Simulation summary

zinc-blende CdTe, strained +2.25% in shear between [110] and [001]
functional: PBEsol on HSE06 bands + spin-orbit coupling
electron mobility at 300 K (mean over directions): 1205 cm²/(V s)
hole mobility at 300 K (mean over directions): 112.8 cm²/(V s)
lab value: unstrained CdTe (zinc blende, F-43m): hole mobility = 100 cm²/(V s) (approximate); unstrained CdTe (zincblende, F-43m): electron mobility = 1050 cm²/(V s) (300 K, high purity)

Ag2GaBO4 (I-4)
functional: PBEsol
remark: doubtful
static permittivity: 12

Pb3Sn3Se2S4 (P1)
functional: BEEF-vdW
volume: 29 Å³ per atom

BaPdZn2 intermetallic (R-3m)
functional: HSE06
remark: without LO-TO splitting
top optical phonon: 164 cm⁻¹

AgAuCl4 (silver gold chloride) (C2/c)
functional: HSE06+D3(BJ)
lowest optical phonon at the zone centre (negative if imaginary): 27.20 cm⁻¹

MgIn3O (Pm-3m)
functional: r2SCAN
lowest optical phonon at the zone centre (negative if imaginary): -125.5 cm⁻¹

zinc-blende CuBr, at 0.5 GPa
functional: HSE06
theoretical band gap: 2.1 eV
lab value: CuBr (F-43m) at ambient pressure: band gap = 3.0 eV

Cd2Zn2S3Se (Amm2)
functional: LDA
hole mass (harmonic mean over directions): 0.258 m_e

Y3Zn2Si (P4/mmm)
functional: r2SCAN+SOC
volume: 22 Å³ per atom

Au2ZnSiS2Se2 (C2)
functional: HSE06
theoretical smallest direct gap: 1.686 eV

KNaCu2Se2 (potassium sodium copper selenide) (P-3m1), (0001) biaxial strain, ε∥ = -3%, ε⊥ = 0
functional: HSE06
theoretical smallest direct gap: 1.310 eV
energy relative to the unstrained cell: 20.80 meV/atom
mean in-plane stress, positive in tension: -5.392 GPa

Ba2TiNbO6 (barium titanium niobium oxide) (Fm-3m)
functional: MN12-L
density of states within about 0.2 eV of the Fermi level: 0.223 states/eV per atom

Sr6SbAs2Br3 (C2/m)
functional: mTASK
remark: doubtful
mean electron mass: 0.48 electron masses

GaAl3P2As2 (R3m), at the lattice parameters of GaAl3P2Sb2
functional: HSE06
theoretical band gap: 1.6 eV

Au3TaS4 (gold tantalum sulfide) (P-43m)
functional: evGW0@PBEsol
theoretical smallest direct gap: 1.728 eV

CaMg5Se6 (calcium magnesium selenide) (C2/m), -1% isotropic strain within the (100) plane
functional: PBEsol
energy relative to the unstrained cell: 1.693 meV/atom
mean in-plane stress, positive in tension: -1.305 GPa

Sn3Si2 (Imm2), +1% uniaxial strain along [010], other dimensions held
functional: HSE12s
energy relative to the unstrained cell: 1.021 meV/atom
uniaxial stress, positive in tension: 1.158 GPa

Cu2InBSe4 (I-4)
functional: PET-OMAD-S (machine-learned potential)
volume: 20 Å³ per atom

PdPbF6 (palladium lead fluoride) (R-3)
functional: HSE06
remark: doubtful: it relaxed to a cell whose proportions differ from the given one's by over 8%
energy of formation: -1.8 eV per atom

BaIn2Se2Te2 (Cccm)
functional: r2SCAN
volume: 36 Å³ per atom

In4GaNSb4 (R3m)
functional: PBEsol
elastic constant C33: 96.08 GPa
elastic constant C44: 17.99 GPa
Poisson's ratio (Hill average): 0.364
longitudinal speed of sound in a polycrystal: 3.386 km/s
transverse speed of sound in a polycrystal: 1.566 km/s
elastic Debye temperature: 170.4 K

Mg2HgPb (Fm-3m), on the lattice of Mg2HgGe
functional: r2SCAN
theoretical band gap: 0.0 eV

BaAu2P4 (Fddd)
functional: MACE-MPA-0 (machine-learned potential)
remark: without LO-TO splitting
top optical phonon: 368 cm⁻¹

TiCr2SiC4 (P3m1)
functional: PBEsol
lowest optical phonon at the zone centre (negative if imaginary): 124.2 cm⁻¹

PrNiSi2 (praseodymium nickel silicide) (Amm2)
functional: HSE06
theoretical band gap: 0.0 eV

In4PAs2Sb (P-4m2)
functional: r2SCAN
volume: 29 Å³ per atom

Sr2CrNbO6 (C2/m), at 4 GPa
functional: r2SCAN
remark: not the ground state
net moment: 0.3 μB per atom

NiTe (nickel telluride) (Cmcm), at the lattice parameters of PtTe
functional: r2SCAN
mean distance to the nearest neighbour: 2.513 Å
mean distance from the Ni site to its 6 nearest neighbours: 2.636 Å

Cu2ZnSiS4 (Pc), +1.2% biaxial strain in the (100) plane
functional: PBEsol
static permittivity: 10

AuCuAsO4 (I-4)
functional: HSE06
density of states within about 0.2 eV of the Fermi level: 0.377 states/eV per atom

AlRuAs (aluminum ruthenium arsenide) (P4/nmm)
functional: HSEsol
density of states within about 0.2 eV of the Fermi level: 0.135 states/eV per atom
shear modulus (Hill average): 84.49 GPa
Young's modulus (Hill average): 216.1 GPa
elastic constant C11: 267.3 GPa
elastic constant C12: 127.5 GPa
elastic constant C13: 81.56 GPa

Pt2Se3Te (P3m1)
functional: HSE06+D3(BJ)
volume: 20 Å³ per atom